DFT results

crystal; symmetry; case; functional; result
Sr6Te5Se; #12; at 300 K; r²SCAN+rVV10; "cubic-to-harmonic force ratio in percent at classical thermal displacements 20; percentage share of four-phonon interactions in the scattering of heat-conducting phonons 12"
LuRbO2; #166; at 300 K; DFT-r2SCAN; "cubic-to-harmonic force ratio in percent at classical thermal displacements 18; percentage share of four-phonon interactions in the scattering of heat-conducting phonons 13; percentage of lattice thermal conductivity from wave-like tunnelling 2"
Na3Sr2TaO6; C2/m; at 300 K; DFT-r2SCAN; "cubic-to-harmonic force ratio in percent at classical thermal displacements 18; percentage share of four-phonon interactions in the scattering of heat-conducting phonons 10; percentage of lattice thermal conductivity from wave-like tunnelling 7"
CaMg14CoO16; P4/mmm; at 300 K; r²SCAN+U; "cubic-to-harmonic force ratio in percent at classical thermal displacements 13; percentage share of four-phonon interactions in the scattering of heat-conducting phonons 5"
inverse spinel cobalt gallate; #74; at 600 K; r²SCAN+U; "cubic-to-harmonic force ratio in percent at classical thermal displacements 22; percentage share of four-phonon interactions in the scattering of heat-conducting phonons 7; percentage of lattice thermal conductivity from wave-like tunnelling 5"
AlAuTi; #216; at 600 K; DFT-r2SCAN; "cubic-to-harmonic force ratio in percent at classical thermal displacements 21; percentage share of four-phonon interactions in the scattering of heat-conducting phonons 7; percentage of lattice thermal conductivity from wave-like tunnelling 1"
cobalt(II) oxide; #166; at 300 K; r²SCAN+U; "cubic-to-harmonic force ratio in percent at classical thermal displacements 18; percentage share of four-phonon interactions in the scattering of heat-conducting phonons 9; percentage of lattice thermal conductivity from wave-like tunnelling 1"
Er2CuS2O14Te2; #2; at 600 K; DFT-r2SCAN; "cubic-to-harmonic force ratio in percent at classical thermal displacements 19; percentage share of four-phonon interactions in the scattering of heat-conducting phonons 25; percentage of lattice thermal conductivity from wave-like tunnelling 34"
zinc sulfide; #186; at 600 K; DFT-r2SCAN; "cubic-to-harmonic force ratio in percent at classical thermal displacements 29; percentage share of four-phonon interactions in the scattering of heat-conducting phonons 32; percentage of lattice thermal conductivity from wave-like tunnelling 6"
TiCoLa2O6; #14; at 300 K; r²SCAN+U; "cubic-to-harmonic force ratio in percent at classical thermal displacements 14; percentage share of four-phonon interactions in the scattering of heat-conducting phonons 5; percentage of lattice thermal conductivity from wave-like tunnelling 12"
PdRuHf2Sb2; #122; at 600 K; DFT-r2SCAN; "cubic-to-harmonic force ratio in percent at classical thermal displacements 18; percentage share of four-phonon interactions in the scattering of heat-conducting phonons 5; percentage of lattice thermal conductivity from wave-like tunnelling 6"
LiNaS; #129; at 600 K; DFT-r2SCAN; "cubic-to-harmonic force ratio in percent at classical thermal displacements 29; percentage share of four-phonon interactions in the scattering of heat-conducting phonons 28; percentage of lattice thermal conductivity from wave-like tunnelling 15"
SrZnMn(PO4)2; P-1; at 600 K; r²SCAN+U; "cubic-to-harmonic force ratio in percent at classical thermal displacements 19; percentage share of four-phonon interactions in the scattering of heat-conducting phonons 16; percentage of lattice thermal conductivity from wave-like tunnelling 40"
alpha-vanadium pentoxide; -; at 600 K; r²SCAN+rVV10; "cubic-to-harmonic force ratio in percent at classical thermal displacements 21; percentage share of four-phonon interactions in the scattering of heat-conducting phonons 21; percentage of lattice thermal conductivity from wave-like tunnelling 17"
MnCoMg6O8; #123; at 300 K; r²SCAN+U; "cubic-to-harmonic force ratio in percent at classical thermal displacements 14; percentage share of four-phonon interactions in the scattering of heat-conducting phonons 6"
ZrGaSbO6; #102; at 600 K; DFT-r2SCAN; "cubic-to-harmonic force ratio in percent at classical thermal displacements 19; percentage share of four-phonon interactions in the scattering of heat-conducting phonons 8; percentage of lattice thermal conductivity from wave-like tunnelling 17"
AgNiF6; P21/c; at 300 K; r²SCAN+U; "cubic-to-harmonic force ratio in percent at classical thermal displacements 20; percentage share of four-phonon interactions in the scattering of heat-conducting phonons 7; percentage of lattice thermal conductivity from wave-like tunnelling 7"
kagome-staircase nickel orthovanadate; -; at 300 K; r²SCAN+U; "cubic-to-harmonic force ratio in percent at classical thermal displacements 15; percentage share of four-phonon interactions in the scattering of heat-conducting phonons 3; percentage of lattice thermal conductivity from wave-like tunnelling 4"
Rh2O3(II)-type alumina; -; at 600 K; DFT-r2SCAN; "cubic-to-harmonic force ratio in percent at classical thermal displacements 15; percentage share of four-phonon interactions in the scattering of heat-conducting phonons 7; percentage of lattice thermal conductivity from wave-like tunnelling 15"
MoSr3O6; #148; at 600 K; DFT-r2SCAN; "cubic-to-harmonic force ratio in percent at classical thermal displacements 23; percentage share of four-phonon interactions in the scattering of heat-conducting phonons 9; percentage of lattice thermal conductivity from wave-like tunnelling 19"
Mn4CoO8; #12; at 600 K; r²SCAN+U; "cubic-to-harmonic force ratio in percent at classical thermal displacements 20; percentage share of four-phonon interactions in the scattering of heat-conducting phonons 8; percentage of lattice thermal conductivity from wave-like tunnelling 13"
magnesium pyrovanadate; #15; at 300 K; DFT-r2SCAN; "cubic-to-harmonic force ratio in percent at classical thermal displacements 15; percentage share of four-phonon interactions in the scattering of heat-conducting phonons 26; percentage of lattice thermal conductivity from wave-like tunnelling 17"
Cu3Ba2O5; #65; at 300 K; DFT-r2SCAN; "cubic-to-harmonic force ratio in percent at classical thermal displacements 19; percentage share of four-phonon interactions in the scattering of heat-conducting phonons 6; percentage of lattice thermal conductivity from wave-like tunnelling 7"
Mn2FeF6; P42/mnm; at 300 K; r²SCAN+U; "cubic-to-harmonic force ratio in percent at classical thermal displacements 24; percentage share of four-phonon interactions in the scattering of heat-conducting phonons 16; percentage of lattice thermal conductivity from wave-like tunnelling 13"
VMgBaF6; #163; at 300 K; r²SCAN+U; "cubic-to-harmonic force ratio in percent at classical thermal displacements 22; percentage share of four-phonon interactions in the scattering of heat-conducting phonons 11; percentage of lattice thermal conductivity from wave-like tunnelling 19"
Ca3IrC3N3; #176; at 300 K; DFT-r2SCAN; "cubic-to-harmonic force ratio in percent at classical thermal displacements 17; percentage share of four-phonon interactions in the scattering of heat-conducting phonons 19; percentage of lattice thermal conductivity from wave-like tunnelling 11"
BeCdSn2As4; I-4; at 300 K; r²SCAN+rVV10; "cubic-to-harmonic force ratio in percent at classical thermal displacements 17; percentage share of four-phonon interactions in the scattering of heat-conducting phonons 14; percentage of lattice thermal conductivity from wave-like tunnelling 0.00"
Y3CuSnS7; P63; at 600 K; DFT-r2SCAN; "cubic-to-harmonic force ratio in percent at classical thermal displacements 25; percentage share of four-phonon interactions in the scattering of heat-conducting phonons 15; percentage of lattice thermal conductivity from wave-like tunnelling 37"
MgMn2(BO3)2; R-3; at 600 K; r²SCAN+U; "cubic-to-harmonic force ratio in percent at classical thermal displacements 19; percentage share of four-phonon interactions in the scattering of heat-conducting phonons 26; percentage of lattice thermal conductivity from wave-like tunnelling 27"
PtCrSbO6; P42nm; at 600 K; r²SCAN+U; "cubic-to-harmonic force ratio in percent at classical thermal displacements 18; percentage share of four-phonon interactions in the scattering of heat-conducting phonons 13; percentage of lattice thermal conductivity from wave-like tunnelling 3"
CuCa2O2F2; #139; at 300 K; DFT-r2SCAN; "cubic-to-harmonic force ratio in percent at classical thermal displacements 18; percentage share of four-phonon interactions in the scattering of heat-conducting phonons 12; percentage of lattice thermal conductivity from wave-like tunnelling 8"
AgCoPO4; P-1; at 300 K; r²SCAN+U; "cubic-to-harmonic force ratio in percent at classical thermal displacements 15; percentage share of four-phonon interactions in the scattering of heat-conducting phonons 19; percentage of lattice thermal conductivity from wave-like tunnelling 43"